Calculated properties

[r2SCAN+rVV10] polar orthorhombic (Pca21) Hf0.5Zr0.5O2 with Sc on 12.5% of the cation sites and W on 6.25% of the cation sites, stress-free, one quasi-random Hf13Zr13Sc4W2O64 cell, uniform polarization reversal with the polar and spacer layers swapping roles (remark: another path to the same state is lower): volume per cation at the transition state = 35.45 Å³, calculated bandgap (at the transition state) = 3.1 eV